r2SCAN+rVV10//rev-vdW-DF2 gives the decomposition of SiHCl₃* to SiHCl₂* + Cl* over silicon-terminated tetragonal MoSi₂(112) with preadsorbed bromine (6.5 atoms/nm²) (lateral cell area: 1.24 nm²) (remark: the same calculation in rev-vdW-DF2 missed its lab check on clean surfaces' barriers; the surface itself rearranges; the layer rearranges into a lower form than its reference; the layer has a lower arrangement that the search missed; the barrier may be too high, as the path starts above the reactants' lowest state; counts from the reactant's rearranged layer; the top may be too high, as its layer is in a higher form than the reactant's) an activation energy from the adsorbed reactant of 2.32 eV. harmonic transition-state theory on RPBE//rev-vdW-DF2 gives the reaction Co(acac)2* → Co(CH3C(O)CHC(CH2)O)(acac)* + H* on Si-terminated CoSi2(111) precovered with 2.7 N(CH3)2 per nm² (1.49 nm² cell, acac: acetylacetonate) (remark: may be too fast, as any rise to the separated fragments isn't counted; the reactant is unbound in this method, so this means little) a log₁₀ of the forward rate constant kf (s⁻¹) at 200 °C of 2.1, a log₁₀ of the forward rate constant kf (s⁻¹) at 300 °C of 3.8 and a log₁₀ of the forward rate constant kf (s⁻¹) at 400 °C of 5.0. r2SCAN with a full core hole gives an O atom (of a hydroxyl; neighbours Ga at 1.87 Å (which has 5 O), Ga at 1.94 Å (5 O); H at 0.994 Å; 0.99 Å from the defect) at interstitial H (charge +1; as a hydroxyl; nearest metals Ga at 2.4 Å, Ga at 2.4 Å, Ga at 2.6 Å, Zn at 2.7 Å and Zn at 3.1 Å) in gallium zinc oxide (amorphous, 5 Ga per 1 Zn) (broadening = 1 eV, energy calibrated to expt. ZnO peak) (remark: not checked against measurements; a learned potential made the glass) a X-ray absorption cross-section σ at O K-edge peak 1 of 2 of 0.98 Mb and an O K-edge absorption cross section at the 2nd of 2 peaks of 1.39 Mb. DFT-r2SCAN gives the polar Pca2₁ phase of ZrO₂ with 3.12 cat.% Si and 3.12 cat.% Ti (stress-free, Zr₃₀SiTiO₆₄ SQS supercell, one configuration) (remark: not checked against measurements; the polar phase is strongly distorted) a lattice parameter a of 5.302 angstrom, a lattice constant b of 5.072 angstrom and a c-axis lattice parameter of 5.085 angstrom. DFT-HSE06 predicts that a hydrogen interstitial neighboring tantalum incorporated on the hafnium sublattice in HfO₄Zr (space group #7) (alloy with ordered site occupancies, energetically preferred defect structure taken separately for each charge) (remark: the supercell may bias an open shell's anisotropy; not checked against measurements) has an ε(0/-1) − E_VBM at ΔV/V = -1.5% (hydrostatic) of 4.843 eV, an ε(0/-1) − E_VBM at ΔV/V = +1.5% (hydrostatic) of 4.722 eV, a CTL (0/-1) referenced to the valence band edge, -2% in-plane biaxial strain on (001) of 4.686 eV, an ε(0/-1) − E_VBM under [100] uniaxial stress at -1% strain of 4.759 eV and an ε(0/-1) − E_VBM under [100] uniaxial stress at +1% strain of 4.801 eV. rev-vdW-DF2 gives gaseous Fe(C14H8F6) (C14H8F6 has SMILES FC1(F)C(F)(F)C(F)([c-]2cccc2)C1(F)[c-]1cccc1) (from the crystal with space group P21/c, 4 formula units per primitive cell) a dipole moment of 4.74 D, a lowest ω_harm of 49 1/cm and an average Fe–C bond length of 2.027 angstrom. DFT-r2SCAN predicts that the 12 O atoms (those within 4 Å of the defect) at an O vacancy (charge 0; the missing O was bonded to 3 In; nearest metals In at 1.7 Å, In at 2.3 Å, In at 2.5 Å, In at 3.0 Å and In at 3.2 Å) in indium zinc oxide (amorphous, 2 In per 1 Zn) (remark: not checked against measurements; a learned potential made the glass; the structure isn't a minimum in HSE06) has a mean initial-state chemical shift in O 1s binding energy with respect to the same sites in the defect-free host of 0.01 eV. DFT-r2SCAN gives the Si-Cl pair (Si on Ru's site and Cl off-centre on a vacant Ru site) in Ru (space group P63/mmc) (96-site supercell, 3.70 Å apart, on lattice sites 4.27 Å apart, sharing 3 host neighbours, Cl beside 3 Ru) a relaxation volume change ΔV_rel on pairing of 0.1 Å3, a greatest distance moved by a host atom of 0.07 angstrom, a net Bader charge of silicon of 0.34 e, a minimum Si-Ru distance of 2.64 angstrom, a displacement of Si from the ideal lattice site of 0.00 angstrom and a net Bader charge of chlorine of -0.46 e. DFT-HSE06 gives O interstitial near the amorphous HfO₂/amorphous In₂O₃ interface (1.7 Å into the amorphous HfO2 from interface 2, bonded to 2 In + 1 O at charge +2, bonded to 2 Hf + 1 In at charge -2) (remark: one site in one model; a metastable level; includes a wider rearrangement of the stack; the defect moves or rebonds away from this site; not converged with the cell's size; this method missed its lab check) a (-1/-2) charge transition level above the VBM of amorphous In₂O₃ of 1.14 eV, a (-1/-2) charge transition level below the CBM of amorphous In₂O₃ of 0.90 eV, a (-1/-2) charge transition level above the VBM of amorphous HfO₂ of 1.15 eV and a (-1/-2) charge transition level below the CBM of amorphous HfO₂ of 4.41 eV. rev-vdW-DF2 predicts that the band of the O-H stretch of weakly hydrogen-bonded OH bonded to Hf and two La (one mode per cell) at the reacting site after the step O-HfCl3* + H2O → O-HfCl2(OH)* + HCl (earlier: HfCl4 binds at O-H and loses Cl as HCl) on hydroxylated h-La₂O₃(0001) (10.0 OH nm⁻²) (A_cell = 1.2 nm²) (remark: such values missed their lab check in r2SCAN+rVV10; one of several forms of this termination; the product may have lower forms) has a vibrational frequency in the harmonic approximation of 3574 1/cm. DFT-r2SCAN gives the polar Pca2₁ phase of HfO₂ with 3.12 cat.% Sr and 6.25 cat.% Nb (zero stress, single Hf₂₉Nb₂SrO₆₄ SQS, single domain, axis 1 ∥ long axis, axis 3 ∥ P (fluorite reference)) (remark: not checked against measurements) a stiffness coefficient C11 of 357 GPa, a stiffness coefficient C22 of 398 GPa, a stiffness coefficient C33 of 388 GPa, a stiffness coefficient C23 of 129 GPa, a stiffness coefficient C13 of 103 GPa and a stiffness coefficient C12 of 137 GPa. DFT-r2SCAN gives a Ga atom (bonded to 4 O; 3.52 Å from the defect) at interstitial H (charge -1; as a hydroxyl; nearest metals Ga at 2.4 Å, Ga at 2.6 Å, Ga at 2.6 Å, Ga at 2.7 Å and Ga at 2.8 Å) in amorphous Ga2O3 (remark: not checked against measurements; a learned potential made the glass; metals trap two of the electrons; includes a lasting rearrangement of the glass; without the cell's charged background, about 0.2 eV higher per unit of positive charge; with the core hole its sign may differ) an initial-state Ga 1s core-level binding energy shift relative to the Ga average in the defect-free film of 0.20 eV and an initial-state contribution to the Ga 1s binding energy shift, referenced to the same atom with no defect present of 0.29 eV.